DFT results

1. gaseous cyclo[C(CH3)CH2CH2CH2CH2CH], 10 Pa in N₂ carrier gas at 100 Pa: unimolecular rate theory on ωB97M(2)//PBE0-D3(BJ) (remark: the same calculation in ωB97M-V missed its lab check on main-group rates; faster routes may be missing) log10 of the total one-step unimolecular decomposition rate in s⁻¹ (100 °C) -24.6, log10 of the total one-step unimolecular decomposition rate in s⁻¹ (200 °C) -16.6, log10 of the total one-step unimolecular decomposition rate in s⁻¹ (300 °C) -11.4, log10 of the total one-step unimolecular decomposition rate in s⁻¹ (400 °C) -7.8, temperature at which the total one-step unimolecular decomposition rate reaches 0.01 s⁻¹ 640 °C